DFT results

formula; space group; system; theory; remark; result
orthorhombic NiCu₅; Cmmm, no. 65; at 5 GPa; vdW-DF2; -; volume 12.4 Å³/atom
Cu4ZnCdSn2S8; C2; +2% biaxial strain in the (001) plane, other dimensions held; DFT (LDA); -; theoretical smallest direct gap 0.193 eV
tetragonal Nb₄CrOsB₄; P4/m, no. 83; -; DFT-r2SCAN; -; "density of states within about 0.2 eV of the Fermi level 0.446 states/eV per atom; shear modulus (Hill average) 182.9 GPa; Young's modulus (Hill average) 452.6 GPa; elastic constant C11 530.6 GPa; elastic constant C12 135.0 GPa; elastic constant C13 210.8 GPa"
Ti6Sb2O; C2/m; -; DFT-PBEsol; -; lowest optical phonon at the zone centre (negative if imaginary) 64.22 cm⁻¹
C14H14Cl2N2OZn; P-1; -; LDA+U; doubtful; hole mass (harmonic mean over directions) 1.900 m_e
rhombohedral NiCr₂TiSe₆; R3, no. 146; -; PBEsol+DMFT; -; "largest lasting moment of a d shell in the paramagnet 3.154 μB; largest instantaneous moment of a d shell 3.382 μB"
NiAg5In4; C2/m; +2.4% biaxial strain in the (001) plane, other dimensions held; DFT-PBEsol; doubtful; energy relative to the unstrained cell 11.45 meV/atom
rhombohedral Co₃Ni₂AgIn₂; R3m, no. 160; -; DFT-HSE06; -; magnetic moment 0.93 μB/atom
tetragonal BAl₄P₄As; I-4, no. 82; -; DFT-PBEsol; -; formation energy -0.42 eV/atom
MgCu2GeSe4; I-42m; -; rSCAN; -; theoretical smallest direct gap 0.442 eV
tetragonal FeCo₂Ir₂ZnGa₂; P4mm, no. 99; -; DFT-PBEsol; -; "density of states within about 0.4 eV of the Fermi level 0.470 states/eV per atom; spin polarisation near the Fermi level -9.79 %; largest spin moment on one atom 2.856 μB"
tetragonal AgCdSbS₄; I-4, no. 82; on the lattice of AgCdPS4; DFT-r2SCAN; -; theoretical band gap 1.35 eV